Calculations on an O-terminated IrO2(100) / Hf0.5Zr0.5O2 (001) (monoclinic, space group P21/c) / O-terminated IrO2(100) capacitor with shorted electrodes (8 cation planes thick, ordered alloy, clamped to the polar phase's lattice, twofold axis a along the polar phase's long axis, rutile IrO2 strained to fit the film, abrupt single-domain model, at the narrower of its two interfaces) with r2SCAN+rVV10 (remark: not checked against measurements; the film reconstructed here) yield an areal density of Zr(film)–O(electrode) contacts of 5.0 per nm², a minimum distance between Zr in the film and O in the electrode of 2.10 angstrom, an average Zr–O contact length (Zr in the film, O in the electrode) of 2.40 angstrom, an areal density of Hf(film)–Ir(electrode) contacts of 7.6 per nm², a minimum distance between Hf in the film and Ir in the electrode of 2.75 angstrom and an average Hf–Ir contact length (Hf in the film, Ir in the electrode) of 3.31 angstrom.